Crystal & Symmetry & Method & Bulk modulus B [GPa] \\
\hline
Hg$_{6}$S$_{5}$Te & C2, #5 & PET-OMat-S+D3(BJ) (machine-learned potential) & 51 \\